DFT results

Crystal	Space group	Case	Functional	Remark	Surface energy [J m-2]	measured
beta-SbO2	-	(001) slab, 11.7 Å film	DFT (r2SCAN)	-	1.79	-
InVC2	R3m	(11-20) surface, 6.8 Å film	DFT (LDA)	doubtful: it includes the strain energy of another functional's geometry	1.81	-
RuCoSi2	P21	(100) surface, 9.1 Å film	DFT (PBEsol)	-	2.69	-
rock-salt NaCl	No. 225	(110) slab, 6.0 Å film	PET-OMat-S (machine-learned potential)	-	0.33	NaCl (Fm-3m): surface energy = 0.3 J/m² (experimental)
B2 CoAl	-	(110) slab, 6.0 Å film	DFT (PBE)	doubtful: it includes the strain energy of another functional's geometry	2.15	-
rock-salt MnO	-	(110) slab, 7.9 Å film	MACE-MPA-0 (machine-learned potential)	not the ground state	1.32	-
NaLi2H3	P-3m1	(10-10) surface, 10.5 Å film	MACE-MPA-0+D3(BJ) (machine-learned potential)	-	1.03	-
Cu2InAlO4	No. 164	(10-10) slab, 10.6 Å film	MACE-MPA-0 (machine-learned potential)	-	0.43	-